Simulation summary

## methylated a-SiO2 slab modeling SiOCH, bearing 2.8 Si-CH3 groups and 1.4 OH groups per nm², reaction [C8H17O3P]H* + Ru(EtCp)2 → [C8H17O3P]Ru(EtCp)* + EtCpH (Ru(EtCp)2 = bis(ethylcyclopentadienyl)ruthenium) at a full inhibitor layer of octylphosphonic acid (bound by OctPO3H2 + OH* → PC8H18O3* + H2O; 0.7 per nm²), 1.45 nm² cell
r2SCAN+rVV10 results
remark: not checked against measurements; one patch of a glass that a learned potential made; the slab may have a lower form
reaction energy (from the separated reactants to the adsorbed products): 0.17 eV

## amorphous Ta2O5 with 4.7 OH per nm², reaction C4H12NOSi* + H* → C4H13NOSi at a full inhibitor layer of bis(dimethylamino)dimethylsilane (bound by SiMe2(NMe2)2 + H* → SiC4H12N* + C2H7N; 3.1 per nm²), 1.27 nm² cell
transition-state theory on HSE06-D3(BJ)//r2SCAN+rVV10 results
remark: r2SCAN+rVV10 missed its lab check on layers' densities and losses; one patch of a glass that a learned potential made; the slab has a lower form
Arrhenius activation energy of the forward reaction (250 °C): 0.54 eV
log10 of the rate constant of the forward reaction in s⁻¹ (250 °C): 8.0
log10 of the reverse rate constant in s⁻¹ (250 °C): 12.8
Arrhenius activation energy of desorption of the gaseous product (250 °C): 1.57 eV
log10 of the rate constant of desorption of the gaseous product in s⁻¹ (250 °C): 4.6

## Mg-doped antipolar orthorhombic Pbca Hf0.5Zr0.5O2 with 3.12% Mg on the cation sites and 1.56% charge-compensating O vacancies on the O sites, clamped to the polar phase's (001) plane at 0% biaxial strain, in its own lowest orientation, one quasi-random Zr16Hf15MgO63 cell
LDA results
remark: not checked against measurements
energy relative to the polar Pca21 film: -11.3 meV per formula unit

## the reaction RuCp(CO)2* → RuCp(CO)* + CO* on Ru(10-11)
r2SCAN+rVV10//rev-vdW-DF2 results
remark: this method puts whole depositions too far uphill
reaction energy (each species adsorbed separately): -0.36 eV